According to ωB97M-V//r2SCAN+rVV10, the reaction O-SiMe2(NMe2)* + N2H4 → O-SiMe2(NHNH2)* + HNMe2 (co-reactant's ligand exchange; following O-H* + SiMe2(NMe2)2 → O-SiMe2(NMe2)* + HNMe2; the grafted Si is bonded to one O of the surface) on α-cristobalite SiO2(101) with single silanols (one OH per surface Si) at 4.9 per nm² (1.63 nm² supercell) (remark: not checked against measurements) has an adsorption energy prior to reaction, negative for binding of -0.79 eV, an E_rxn (separated products vs. separated reactants) of 0.25 eV, a reaction energy at the most stable site found, from separated reactants to separated products of -0.10 eV, an E(adsorbed products) − E(separated reactants), before desorption of -0.15 eV and an energy cost of desorbing the gaseous product from the surface of 0.40 eV.
According to RPBE//r2SCAN+rVV10, the reaction Si-H* + AlEt3 → Si-AlEt2* + C2H6 (ligand exchange on a hydrogen-ended surface) on Si(100)-(2×1)-H with singly H-terminated dimer atoms (1.18 nm² supercell) (remark: not checked against measurements) has an adsorption energy prior to reaction, negative for binding of 0.44 eV, an E_rxn (separated products vs. separated reactants) of -0.48 eV, an E(adsorbed products) − E(separated reactants), before desorption of -0.06 eV and an energy cost of desorbing the gaseous product from the surface of -0.42 eV.